Calculated properties

formula & symmetry & case & functional & remark & substitution energy E$_{sub}$ [eV] \\
\hline
BeHgS2 & I-42d & Ag substituting for Be, 1 in 8 & WC & doubtful: it includes the strain energy of another functional's geometry & 3.04 \\